Q: What does r2SCAN+rVV10//rev-vdW-DF2 give for the reaction 3 Al(CH3)3(g) + 1/2 [RhCl3]2(g) + 3/2 H2(g) → Rh(s) + 3 Al(CH3)2Cl(g) + 3 CH4(g) (remark: this method missed its lab check, putting depositions too far uphill)?
A: The electronic energy change of the reaction, ΔE is -7.49 eV, the ΔG_rxn (200 °C, each gas at 1 bar) is -7.64 eV, the ΔG_rxn (300 °C, each gas at 1 bar) is -7.72 eV and the ΔG_rxn (400 °C, each gas at 1 bar) is -7.79 eV.